[rev-vdW-DF2 on r2SCAN+rVV10 geometries] Zr2Al2O7 in non-crystalline form, reaction Zr-O + HBr → Zr-Br + H-O of one molecule with one Zr-O bond, one representative site: d(Zr–O) = 2.19 Å, attacked Zr neighbors 7 O, leaving O neighbors 1 Al + 3 Zr, ∠Zr–O–X = 101°, 105°, 114° from this bond (remark: barely checked against measurements; a learned potential made the glass; other bonds change too; probably about 0.2 eV too low, to judge by coupled cluster on molecules; the search is unsure in glasses with a metal; the highest of 2 saddles; the attacked bond doesn't fully break): ΔE‡ (relative to the separated gas molecule and glass) = 4.36 eV, reaction barrier measured from the molecule's most stable state beside the bond = 0.23 eV
[r2SCAN on HSE06 geometries] 4H-SiC, B_Si-F_i pair, 4H polytype, charge -1, spin 1/2, on the quasi-cubic site of Si, about C1 symmetry, nucleus: B with 1 F at 1.39 Å and 3 C at 1.71 to 1.72 Å, part of the defect, 3.22 Å from the atom with the most spin (remark: this charge is never the stable one): C_Q(¹¹B) = 1.34 MHz, atomic spin population (Voronoi partitioning) = 0.015 electrons
[PBEsol on r2SCAN+rVV10 geometries] short-circuited Ir/o-Hf0.5Zr0.5O2/Ir heterostructure (polar Pca2_1 phase, all layers (111)-oriented), 6 cation planes thick, ordered alloy, fcc Ir strained to fit the film, abrupt single-domain model, polarization counted from cubic fluorite, with 1/2 O removed for each outermost cation at its top interface (remark: not checked against measurements): change in mean electron barrier of both interfaces on polarization reversal (P_up − P_down) = -0.09 eV, ΔE (P_up state minus P_down state) = 0.03 J m⁻²
[RPBE on rescaled r2SCAN geometries] Mo in Im-3m, H-O pair (interstitial H and interstitial O), 108-site supercell (remark: not checked against measurements): E_b of the most stable configuration found (E_b > 0 for attraction) = 0.229 eV
[ωB97M-V/SMD//B3LYP-D4] aqueous-phase hydrolysis of the Si-N linkage by water in the Si(OH)3-N(CH3)SiH3 cluster representing SiCN, model with 3 extra explicit waters, reacting associatively in pure water (remark: this method missed its lab check; ωB97M-V's Si-N barriers are far below those from measured etch rates): Gibbs free energy barrier at 25 °C (largest rise from the reactants or any preceding minimum) = 80.6 kJ mol⁻¹, per-bond log10 TST rate (rate in s⁻¹) in water alone at T = 25 °C = -1.3
[HSE06] AlN, Zr_Al-Zr_Al pair, charge +1, spin 1/2, about Cs symmetry, nucleus: Al with 4 N at 1.88 to 1.89 Å, 5.33 Å from the atom with the most spin: aluminum-27 nuclear quadrupole coupling eQV_zz/h = 1.46 MHz, asymmetry parameter η = 0.51, atomic spin population (Voronoi partitioning) = 0.004 electrons, l = 0 projected spin population in the atom's PAW sphere = 0.001 electrons, N_p↑ − N_p↓ in the atom's PAW sphere = 0.001 electrons
[LAK on r2SCAN geometries] a-In-Zn-O (cation ratio In:Zn = 1:1), O atom (neighbours Zn at 2.10 Å (which has 4 O), In at 2.19 Å (5 O), Zn at 2.21 Å (5 O), In at 2.30 Å (6 O); 2.35 Å from the defect) at an O vacancy (charge +2; the missing O was bonded to 2 In and 2 Zn; nearest metals Zn at 2.1 Å, In at 2.3 Å, Zn at 2.5 Å, In at 3.0 Å and In at 3.6 Å) (remark: such values missed their lab check; a learned potential made the glass; includes a lasting rearrangement of the glass): C_Q (e²qQ/h) of ¹⁷O = 2.39 MHz, electric field gradient asymmetry parameter = 0.58
[r2SCAN+rVV10] (0001) surface of β-Si3N4 bearing 6.0 NH2 and 6.0 NH per square nanometer, band of the N-H stretch of weakly hydrogen-bonded NH bonded to two Si (2 modes per cell) at the reacting site before the step N-H* + B2H6 → N-B2H5* + H2, computational cell 1.5 nm² in area (remark: not checked against measurements): infrared band strength per cell for out-of-plane polarisation = 22 km/mol